Calculated properties

With r²SCAN ΔSCF on r²SCAN+rVV10 geometries, we obtain for an S atom (in a molecule with no bond to the surface; bonded to H and C; accepting an H bond from O) of intact adsorbed PhSH on α-cristobalite SiO2 (101) with silanol number α_OH = 4.9 nm⁻² (single silanols) (surface concentration Γ = 0.61 nm⁻²) (remark: not checked against measurements) a core-level S 2p3/2 binding-energy shift (relative to S bonded to H and C in gaseous PhSH) of -0.17 eV, an initial-state part of the S 2p3/2 shift (relative to S bonded to H and C in gaseous PhSH) of 0.52 eV and a final-state (screening) part of the S 2p3/2 shift (relative to S bonded to H and C in gaseous PhSH) of -0.69 eV.
Calculations on an S atom (bonded to 2 C, and to Rh of the surface) of intact adsorbed thiophene on bare (111)-oriented rhodium surface (surface concentration Γ = 1.01 nm⁻²) with r²SCAN ΔSCF on r²SCAN+rVV10 geometries (remark: not checked against measurements; at best metastable, as a reacted form is lower) yield a core-level S 2p3/2 binding-energy shift (relative to S bonded to 2 C in gaseous thiophene, after adding the adsorbate-free surface's work function) of -1.12 eV, an initial-state part of the S 2p3/2 shift (relative to S bonded to 2 C in gaseous thiophene, after adding the adsorbate-free surface's work function) of 1.93 eV and a final-state (screening) part of the S 2p3/2 shift (relative to S bonded to 2 C in gaseous thiophene, after adding the adsorbate-free surface's work function) of -3.05 eV.
With HSE06 ΔSCF on r²SCAN+rVV10 geometries, we obtain for an S atom (bonded to 2 Si of the surface) of adsorbed atomic S on Si(100)-2×1 surface saturated with H–Si–Si–OH dimers, all oriented the same way within a row (surface concentration Γ = 0.85 nm⁻²) (remark: not checked against measurements; a bond of the surface opens) a sulfur 2p3/2 core-electron binding energy shift (ΔCEBE) from S bonded to 2 H in gaseous H2S of -3.94 eV.